Simulation summary

RPBE//r²SCAN+rVV10 gives the reaction Zr* + F* + CH3COOH(g) → Zr(CH3COO)* + HF(g) at the added Zr atom (originally bonded to 6 F) on β-ZrF₄(100) carrying one extra ZrF₄ formula unit (lateral cell area of 1.54 nm²) (remark: not checked against measurements) a reaction energy of the ligand's uptake of 0.30 eV. r²SCAN+rVV10 gives a 5-atom Pd cluster on bare GaAs(110) (remark: this method missed its lab check; reactions weren't searched for, so a lower one may exist) an energy of a form that breaks surface bonds, relative to the lowest intact form of -0.78 eV. DFT-HSE06 predicts that Fe on Ga's site with added H near the interface of SiO2 on the polar faces of GaN (3.2 Å into the GaN from interface 1, the Ga face, (0001), of GaN against SiO2) (remark: one site in one model; its depth differs with its charge; not checked against measurements) has a passivation reaction energy (negative if exothermic) exchanging atoms with H2 molecules (Fermi level at mid-gap of GaN) of -0.22 eV. DFT-r2SCAN predicts that V_Cd-Hᵢ in CdTe (q = +1) (remark: such values missed their lab check, which had only other elements) has an initial-state Te 3d binding-energy shift from the perfect crystal (one atom 2.4 Å from the defect's centre) of 0.81 eV, an initial-state Te 3d binding-energy shift from the perfect crystal (mean over 2 atoms 2.7 Å from the defect's centre) of 0.78 eV, an initial-state Te 3d binding-energy shift from the perfect crystal (one atom 2.8 Å from the defect's centre) of -0.26 eV, an initial-state Cd 3d binding-energy shift from the perfect crystal (mean over 3 atoms 4.2 Å from the defect's centre) of 0.34 eV, an initial-state Cd 3d binding-energy shift from the perfect crystal (mean over 2 atoms 4.6 Å from the defect's centre) of 0.06 eV and an initial-state Cd 3d binding-energy shift from the perfect crystal (mean over 2 atoms 4.7 Å from the defect's centre) of 0.22 eV. r²SCAN on HSE06 geometries predicts that Lu_Hf-Ti_Hf in monoclinic HfO₂ (P2₁/c) (charge +2, spin 3/2, about C1 symmetry, nucleus: O with 1 Ti at 1.83 Å, 1 Lu at 2.27 Å and 1 Hf at 2.32 Å, 2.55 Å from the atom with the most spin) (remark: the sign means little, as η is near 1) has a quadrupole coupling eQVzz/h of ¹⁷O of 2.10 MHz. a mean-field microkinetic model on rev-vdW-DF2 (worse than guessing on published processes) predicts that Ni thermal ALD on Ni(111) with NiCl₂ as the precursor and N₂H₄ as the co-reactant (doses: 10 Pa for 2 s then 100 Pa for 10 s, with 5 s purges) (remark: this model missed its lab check; growth may be false or begin too cold, as the functionals may put it too far downhill; saturation is unsure, as dense layers rebuild the surface; the precursor would condense; the film may be impure) has a highest temperature of the ALD window (scanned from 50 to 400 °C) of 350 °C. HSE06 on r²SCAN geometries predicts that an O atom (bonded to 1 In and 3 Zn; 3.40 Å from the defect) at interstitial H (charge -1; as H on metal; nearest metals Zn at 1.7 Å, Ga at 1.8 Å, In at 2.6 Å, Ga at 3.0 Å and Zn at 3.0 Å) in amorphous In-Ga-Zn-O (In:Ga:Zn = 2:1:3) (remark: such values missed their lab check; a learned potential made the glass; usually not the lowest form at this charge) has a quadrupole coupling C_Q of ¹⁷O of 2.19 MHz. DFT-r2SCAN gives GaP (F-43m) with Zn on 3.12% of the Ga sites (7.7×10²⁰ cm⁻³) (periodic array of neutral dopants, at the undoped r2SCAN lattice, no spin-orbit coupling) (remark: the same calculation in HSE06 missed its lab check) an optical effective mass of the holes of 0.462 m_e and a unscreened plasma energy of 1.52 eV. PBEsol ΔSCF on r²SCAN+rVV10 geometries predicts that a Cl atom (bonded to C of the surface) of reacted SiCl4 (split into Cl3Si (on O) and CH3Cl (with CH3 from the slab, with no bond to the surface)) on (101) face of alpha-cristobalite (SiO₂) bearing 4.9 OCH₃ groups per square nanometer (θ = 0.61 nm⁻²) (remark: its lab check passed, but had no case like this; other products may be lower) has a core-level Cl 2p3/2 binding energy (from the vacuum level of the adsorbate-free surface, calibrated to one measured line) of 204.59 eV. r²SCAN+rVV10 predicts that the ligand transfer O* + TaF5 → O-TaF4* + F*, which hands F to a top Zn atom (originally bonded to 3 O) on clean w-ZnO(101̄0) (lateral cell area of 1.34 nm²) (remark: not checked against measurements) has an adsorption energy before reaction (negative if bound) of -3.13 eV, a reaction energy (from the separated reactants to the product) of -2.15 eV and a reaction energy (from the separated reactants to the product, at the best site found) of -2.70 eV. HSE06 on r²SCAN geometries gives an O atom (bonded to 2 In and 2 Zn at 1.99 to 2.11 Å) in a-InZnO (In:Zn = 1:2) (no defects, quench #6) (remark: such values missed their lab check; a learned potential made the glass; the sign means little, as η is near 1) a quadrupole coupling C_Q of ¹⁷O of 2.77 MHz. LAK on r²SCAN geometries gives an O atom (bonded to 2 In and 1 Ga; 2.67 Å from the defect) at interstitial H (charge -1; as H on metal; nearest metals Ga at 1.6 Å, In at 1.9 Å, Ga at 2.9 Å, Ga at 3.3 Å and In at 3.6 Å) in a-InGaO (In:Ga = 1:2) (remark: such values missed their lab check; a learned potential made the glass; usually not the lowest form at this charge) a quadrupole coupling C_Q of ¹⁷O of 4.10 MHz. binary-encounter-Bethe (BEB) theory on G0W0 levels//ωB97X-D3(BJ) gives gaseous GaMeBr (name: bromo(methyl)gallium) (remark: not checked against measurements) an electron-impact ionization rate coefficient (Maxwellian electrons, kT = 2 eV) of 5.3e-16 m³/s, an electron-impact ionization rate coefficient (Maxwellian electrons, kT = 3 eV) of 3.6e-15 m³/s, an electron-impact ionization rate coefficient (Maxwellian electrons, kT = 5 eV) of 2e-14 m³/s and an electron-impact ionization rate coefficient (Maxwellian electrons, kT = 10 eV) of 9e-14 m³/s. RPBE//rev-vdW-DF2 gives the reaction SiH3F* → SiH3* + F* on Si/Ti-terminated Ti5Si3(0001) (remark: not checked against measurements; the program warned about an electronic state) a reaction energy (each species adsorbed separately) of -0.82 eV. ωB97X-D3(BJ) predicts that the transition structure for gas-phase O-atom transfer, Pt(CH₂CHCH₂)₂ + N₂O → PtO(CH₂CHCH₂)₂ + N₂ (singlet reaction channel) has a magnitude of the imaginary frequency of 640 cm-1 and a total Hirshfeld charge on the first reactant's atoms of 0.21 e. r²SCAN ΔSCF on r²SCAN+rVV10 geometries gives a surface Ge atom (bonded to 3 Ge, and to Ti of the adsorbate; 0.3 Å below the adsorbate-free surface's top heavy atom) beside the adsorbed product of the step Ti(NMe2)4 → Ti(NMe2)3* + NMe2* on clean Ge(100)-p(2×2) with buckled dimers (θ = 0.78 nm⁻²) (remark: its lab check passed, but had no case like this; a 3p hole stands in for the 3d one; the product may have lower forms) a core-level Ge 3d5/2 binding energy (from the vacuum level of the adsorbate-free surface, calibrated to one measured line) of 33.49 eV, a core-level Ge 3d5/2 binding-energy shift (relative to the substrate's own line) of -0.30 eV, an initial-state part of the Ge 3d5/2 shift (relative to the substrate's own line) of -0.25 eV and a final-state (screening) part of the Ge 3d5/2 shift (relative to the substrate's own line) of -0.05 eV. DFT (LDA) gives polar orthorhombic (Pca21) HfO2 with Al on 6.25% of the cation sites and W on 3.12% of the cation sites (stress-free, one quasi-random Hf29Al2WO64 cell) (remark: not checked against measurements) a lattice constant a of 5.181 Å, a lattice constant b of 4.945 Å and a lattice constant c of 4.978 Å. CCSD(T)//ωB97X-D3(BJ) predicts that the ionizing electron–Ru(CO)₃(OH₂) collision in the gas phase that yields the Ru(CO)₂(OH₂) cation, a neutral CO fragment and 2 free electrons (remark: not checked against measurements; a large triples correction) has a thermochemical threshold energy at 0 K of 8.48 eV. DFT-r2SCAN gives the C–vacancy complex in Os (P6₃/mmc) (C in 5-fold Os coordination) a vibrational energy ħω of C in the fixed host (lowest of three modes) of 43 meV, a vibrational energy ħω of C in the fixed host (middle of three modes) of 81 meV and a vibrational energy ħω of C in the fixed host (highest of three modes) of 90 meV. TASK on r²SCAN geometries predicts that BP (F-43m) with Te on 1.56% of the P sites (6.7×10²⁰ cm⁻³) (periodic array of neutral dopants, at the undoped r2SCAN lattice, no spin-orbit coupling) (remark: not checked against measurements) has a Fermi level above the conduction band edge (undoped host with as many electrons in rigid bands) of 0.199 eV and a density of states at the Fermi level (undoped host with as many electrons in rigid bands) of 4.9e+21 per eV per cm³. DFT-HSE06 predicts that Ir on Al's site in GaAl7N8 (Cm) (an ordered alloy, on the 4b site with 4 N neighbours at a mean 1.89 Å, with the pure elements as reservoirs) (remark: a hybrid suits this metal reservoir poorly; not checked against measurements) has a formation energy with Fermi level in mid gap of 7.47 eV, a most stable charge with Fermi level in mid gap of 0.00 e, a formation energy with Fermi level at valence band top (charge +2) of 3.79 eV, a formation energy with Fermi level at valence band top (charge +1) of 5.29 eV, a formation energy with Fermi level at valence band top (charge 0) of 7.47 eV and a formation energy with Fermi level at valence band top (charge -1) of 10.65 eV. r²SCAN + one-dimensional multiphonon theory with HSE06 coupling gives Fe_Zr in m-ZrO₂ (total magnetization (μB): 4 for q = 0, 5 for q = -1) (remark: the spin is unsure; the host also self-traps holes; from an extrapolated curve; near or past the s-wave limit, so it only shows fast capture; such values missed their lab check badly, and real capture can be far faster) a direct multiphonon capture cross-section at 300 K (hole capture at charge -1) of 2.7e-14 cm². HSE06 at r²SCAN's lattice gives O_P-O_P in GaP (charge +2, C2v symmetry, local vibrational mode: the 2nd highest of 6 found about its light atoms, shared by the defect's O and O) a harmonic wavenumber (64-site cell, one k-point) of 432 cm-1. DFT-HSE06 predicts that oxygen-vacancy–nitrogen complex near the interface of an amorphous HfO₂ film on amorphous In₂O₃ (6.5 Å deep in a-In₂O₃, measured from interface 1) (remark: one site in one model; shallow levels aren't counted; the defect moves or rebonds away from this site; includes a wider rearrangement of the stack; a more oxidized form may be more stable; its depth differs with its charge) has a stable charge across the gap of amorphous In2O3 of 5 e. DFT-r2SCAN gives P diffusion along the coincidence interface of Ir(111) with N-terminated TiN(111) (matched at 16:13 surface cells, rotated by 13.9°, TiN strained by 0.8% and 0.8%) (remark: this method missed its lab check; an idealized interface) an energy of the substitutional P above the most stable state of P there of 0.01 eV, an energy of the pair of substitutional P and a vacancy on Ir sites above the most stable state of P there of 0.62 eV and an energy of the P interstitial or interstitialcy above the most stable state of P there of 0.00 eV. harmonic transition-state theory on rev-vdW-DF2 predicts that the reaction Ru(Me-amd)* → Ru(CH3NC(CH3)NCH2)* + H* on Al/Ru-terminated RuAl(110) (Me-amd: N,N'-dimethylacetamidinate) (remark: this method missed its lab check on barriers) has a log10 of the forward rate constant in s⁻¹ (200 °C) of 6.7, a log10 of the forward rate constant in s⁻¹ (300 °C) of 7.3, a log10 of the forward rate constant in s⁻¹ (400 °C) of 7.8 and a log10 of the backward rate constant in s⁻¹ (300 °C, per site at unit coverages) of 4.0. DFT-r2SCAN gives wurtzite-type Zn₀.₆₇Mg₀.₃₃O containing La at 4.17% of cation sites and charge-balancing cation vacancies at 2.08% of cation sites (unstressed single-domain crystal, disorder represented by a single Zn₂₉Mg₁₆La₂O₄₈ quasirandom cell) (remark: the same calculation in r2SCAN+rVV10 missed its lab check) a piezoelectric constant d33 of 17.1 pm/V, a piezoelectric constant d31 of -7.2 pm/V, a piezoelectric constant d15 of -10.0 pm/V and a piezoelectric constant d33,f of a clamped film (along c) of 9.27 pm/V. B2GP-PLYP-D3(BJ)//ωB97X-D3(BJ) gives the gas-phase ion-pair formation e⁻ + Nb(O)Et3 → NbEt3⁺ + O⁻ + e⁻ (remark: not checked against measurements) a thermochemical threshold energy at 0 K of 12.10 eV. rev-vdW-DF2 gives CH₂OH* on Si-terminated ZrSi₂(021) (c < a < b) (remark: this method missed its lab check) a formation energy (against CH4(g), H2O(g) and H2(g)) of 0.30 eV. r²SCAN on HSE06 geometries predicts that Sc_Si in sinoite (Si₂N₂O) (charge 0, spin 1/2, about C1 symmetry, nucleus: O with 2 Si at 1.61 to 1.64 Å, 2.64 Å from the atom with the most spin) has a quadrupole coupling eQVzz/h of ¹⁷O of -4.87 MHz and a net spin on the atom (in its Voronoi cell) of 0.028 electrons. DFT-r2SCAN gives an In atom (bonded to 6 O at 2.10 to 2.43 Å) in a-InGaO (In:Ga = 2:1) (no defects, quench #8) (remark: such values missed their lab check, which had only other elements; a learned potential made the glass) a quadrupole coupling C_Q of ¹¹⁵In of -199 MHz and a field-gradient asymmetry η of 0.56. HSE06 on r²SCAN geometries gives an O atom (bonded to 2 In and 1 Ga; 3.05 Å from the defect) at an O vacancy (charge 0; the missing O was bonded to 3 In; nearest metals In at 1.7 Å, In at 2.1 Å, In at 2.5 Å, In at 3.1 Å and In at 3.1 Å) in amorphous In-Ga-Zn-O (In:Ga:Zn = 4:1:1) (remark: such values missed their lab check; a learned potential made the glass; it may ionize in a larger cell) a quadrupole coupling C_Q of ¹⁷O of 6.36 MHz.